Mn2AuN in No. 11
functional: r2SCAN
formation energy per atom: -0.45 eV/atom